At the r2SCAN level, V_Al–V_Ca complex in Al₂Ca (space group No. 227) (remark: this method missed its lab check on diffusion in compounds) shows an effective defect formation energy in the stoichiometric compound at 300 °C of 2.57 eV.